H-covered Si(110) surface, apart from the reacting sites, reaction NH3(g) → NH2* + H* (dissociative adsorption) at two bonded surface atoms (bare Si and bare Si), 1.25 nm² simulation cell | HSE06-D3(BJ)//r2SCAN+rVV10 (remark: not checked against measurements) | adsorption energy before reaction (negative if bound): -1.59 eV | reaction energy (from the separated reactants to the product): -2.40 eV
α-cristobalite SiO2(101) at a hydroxyl coverage of 4.9 nm⁻² (one OH per silanol Si), reaction O-H* + SiH3(NMe2) → O-SiH3* + HNMe2 (first ligand exchange), computational cell spanning 1.63 nm^2 | HSE06-D3(BJ)//r2SCAN+rVV10 with a ωB97M-V cluster correction (remark: not checked against measurements) | adsorption energy before reaction (negative if bound): -0.71 eV | reaction energy (from the separated reactants to the separated products): -0.68 eV | reaction energy (from the separated reactants to the adsorbed products, before desorption): -1.43 eV | desorption energy of the gaseous product: 0.74 eV
H-covered Si(110) surface, apart from the reacting sites, reaction SiH2Cl2(g) → SiH2Cl* + Cl* (dissociative adsorption) at two bonded surface atoms (bare Ge and bare Ge), 1.25 nm² simulation cell | rev-vdW-DF2//r2SCAN+rVV10 (remark: not checked against measurements) | adsorption energy before reaction (negative if bound): -0.35 eV | reaction energy (from the separated reactants to the product): -1.38 eV
hydroxylated MgO(111) with 13.1 bridging OH groups nm⁻², reaction O-Mg(C5H5)* + H2O → O-Mg(OH)* + CpH (co-reactant's ligand exchange; following O-H* + MgCp2 → O-Mg(C5H5)* + CpH; the grafted Mg is bonded to one O and two OH of the surface), 0.91 nm² simulation cell | ωB97M-V//r2SCAN+rVV10 (remark: not checked against measurements) | adsorption energy before reaction (negative if bound): -0.70 eV | reaction energy (from the separated reactants to the separated products): 0.34 eV | reaction energy (from the separated reactants to the adsorbed products, before desorption): -0.03 eV | desorption energy of the gaseous product: 0.37 eV
β-Si3N4(0001) with 6.0 × 10^14 cm⁻² NH2 and 6.0 × 10^14 cm⁻² NH, etch step (*N)2Si(OH)2 + HCOOH(g) → (*N)Si(OCHO)(OH)2 + *NH (HCOOH breaking the Si-N back bond; once the site has reacted with 1 H2O; the site also has a dative bond to *NH2), in-plane supercell area: 1.50 nm2 | HSE06-D3(BJ)//r2SCAN+rVV10 (remark: not checked against measurements) | adsorption energy before reaction (negative if bound): -0.74 eV | reaction energy (from the separated reactants to the product): -0.82 eV
Cl/Ge(111) at a coverage of one Cl on every top-layer Ge atom, etch step (*Ge)3GeCl + MeOH(g) → (*Ge)3Ge(OCH3) + HCl(g) (MeOH replacing Cl), lateral cell size: 1.25 nm² | HSE06-D3(BJ)//r2SCAN+rVV10 with a ωB97M-V cluster correction (remark: not checked against measurements) | adsorption energy before reaction (negative if bound): -0.19 eV | reaction energy (from the separated reactants to the separated products): 0.45 eV | reaction energy (from the separated reactants to the adsorbed products, before desorption): 0.27 eV | desorption energy of the gaseous product: 0.18 eV
OH-covered wurtzite ZnO(0001) with 5.6 bridging OH groups per nm², reaction OH* + EtSH → SEt* + H2O (surface group's replacement), 1.08 nm² simulation cell | rev-vdW-DF2//r2SCAN+rVV10 (remark: not checked against measurements; the polar slab has an unscreened field) | adsorption energy before reaction (negative if bound): -0.57 eV
SnF4(001) slab, ligand transfer F* + SiHCl(CH3)2 → Cl* + SiHF(CH3)2, which hands Cl to a top Sn atom (originally bonded to 6 F), in-plane supercell area: 1.65 nm2 | r2SCAN+rVV10 (remark: not checked against measurements) | adsorption energy before reaction (negative if bound): -0.44 eV | reaction energy (from the separated reactants to the separated products): -0.69 eV | reaction energy (from the separated reactants to the adsorbed products, before desorption): -1.23 eV | desorption energy of the gaseous product: 0.55 eV